Calculated properties

the gas-phase dissociative ionization e⁻ + Ir(MeCp)(C2H4) → Ir(C2H4)⁺ + MeCp + 2 e⁻ was studied in ωB97M-V//ωB97X-D3(BJ) (remark: not checked against measurements), where its thermochemical threshold energy at 0 K equals 11.34 eV.
InH$_2$⁻ formation through loss of neutral NH$_2$ in DEA to gaseous InH$_2$(NH$_2$) was studied in ωB97M-V//ωB97X-D3(BJ) (remark: not checked against measurements), where its thermochemical threshold energy at 0 K equals 1.94 eV.
Within CCSD(T)//ωB97X-D3(BJ), the gas-phase ion-pair formation e⁻ + Si(GeH3)F3 → SiF3⁻ + GeH3⁺ + e⁻ (remark: not checked against measurements) is found to have a thermochemical threshold energy at 0 K of 9.01 eV.
the gas-phase dissociative ionization e⁻ + RuI2(CO)4 → RuI(CO)4 + I⁺ + 2 e⁻ was studied in ωB97M-V//ωB97X-D3(BJ) (remark: not checked against measurements; includes a large, rough spin-orbit shift), where its thermochemical threshold energy at 0 K equals 12.49 eV.